First-principles data

With r2SCAN+rVV10, we obtain for a MoSi₂(110) (I4/mmm)/CoPt(101) (P4/mmm) stack a work of separation of 4.17 J/m2, a minimum interfacial distance of 2.44 Å and a contact potential difference Φ(film) − Φ(substrate) of -0.948 eV.
Calculations on an InGaAs₂(100) (P4̄m2) [zincblende (110)]/Pb₂O₃(101̄) (P2₁/c) stack, lattice match 2 with r2SCAN+rVV10 yield a work of separation of 1.58 J/m2, a minimum interfacial distance of 1.81 Å and an interface dipole of 0.126 eV.
With r2SCAN+rVV10, we obtain for a TiO(201) (C2/m)/CdS(110) (F4̄3m) stack (remark: this method failed a lab check: work of separation) a work of separation of 1.76 J/m2.
With r2SCAN+rVV10, we obtain for a Li(110) (Im3̄m)/TaIrTe₄(001) (Pmn2₁) stack a work of separation of 1.08 J/m2, a minimum interfacial distance of 2.55 Å and a contact potential difference Φ(film) − Φ(substrate) of -1.26 eV.
Calculations on an AuSn(101̄1) (P6₃/mmc)/Ta(100) (Im3̄m) stack with r2SCAN+rVV10 yield a work of separation of 3.56 J/m2, a minimum interfacial distance of 2.74 Å and a contact potential difference Φ(film) − Φ(substrate) of 0.717 eV.
With r2SCAN+rVV10, we obtain for an Al(100) (Fm3̄m)/CrO₂(100) (P4₂/mnm) stack a work of separation of 4.11 J/m2, a minimum interfacial distance of 1.77 Å and a contact potential difference Φ(film) − Φ(substrate) of -2.14 eV.
Calculations on an Au(111) (Fm3̄m)/Lu₂WO₆(001) (P2/c) stack, lattice match 4 with r2SCAN+rVV10 (remark: this method failed a lab check: work of separation) yield a work of separation of 0.917 J/m2.
Calculations on a Na(110) (Im3̄m)/Zr₃Te(101) (I4̄) stack with r2SCAN+rVV10 yield a work of separation of 0.977 J/m2, a minimum interfacial distance of 2.97 Å and a contact potential difference Φ(film) − Φ(substrate) of -0.558 eV.
Calculations on an As₂Te₃(100) (C2/m)/SmSF(001) (P4/nmm) stack with r2SCAN+rVV10 yield a work of separation of 0.325 J/m2, a minimum interfacial distance of 3.29 Å and an interface dipole of -0.545 eV.
With r2SCAN+rVV10, we obtain for P63/mmc Na3As(0001) on P63mc ZnO(11-20) a work of separation of 1.02 J/m2, a minimum interfacial distance of 2.15 Å and an interface dipole of -1.97 eV.
Calculations on Pa-3 PtAs2(100) on Pm-3m BaSnO3(110), fit 3 with r2SCAN+rVV10 yield a work of separation of 1.18 J/m2, a minimum interfacial distance of 1.82 Å and an interface dipole of 0.610 eV.
With r2SCAN+rVV10, we obtain for a Tm₂O₂S(011̄1) (P3̄m1)/Bi₂O₃(010) (P2₁/c) stack a work of separation of 0.636 J/m2, a minimum interfacial distance of 2.26 Å and an interface dipole of 0.625 eV.